DFT results

Q: What does r²SCAN give for a (1 1 0)-oriented surface of SnPo (F-43m) (t_film = 12.7 Å)?
A: The electron affinity (EA) is 4.36 eV.

Q: What does AM05 give for the (110) surface of Pb7S2Se2Te3 (P-1) (8.5 Å film)?
A: The electron affinity (EA) is 3.67 eV.